Computed values

Q: What does scalar-relativistic r2SCAN give for a single gas-phase pair of neutral Y and Pt atoms (lowest state found, V(r)/(Z_1Z_2e²/4πε_0r)) (remark: not checked against measurements; lacks spin-orbit coupling, which matters here)?
A: The interatomic screening function at 1.1 Å separation is 0.00365, the interatomic screening function at 1.2 Å separation is 0.00244, the interatomic screening function at 1.3 Å separation is 0.00160, the interatomic screening function at 1.4 Å separation is 0.00102, the interatomic screening function at 1.5 Å separation is 0.000602 and the interatomic screening function at 1.6 Å separation is 0.000312.

Task: estimate the scalar-relativistic r2SCAN result for a single gas-phase pair of neutral Co and Ni atoms (lowest state found, V(r)/(Z_1Z_2e²/4πε_0r)) (remark: not checked against measurements; r2SCAN's free Co atom has a configuration that isn't the lowest in CCSD(T)).
Answer: interatomic screening function at 1.4 Å separation 0.000918, interatomic screening function at 1.5 Å separation 0.000466, interatomic screening function at 1.6 Å separation 0.000154, interatomic screening function at 1.8 Å separation -0.000215 and interatomic screening function at 2 Å separation -0.000358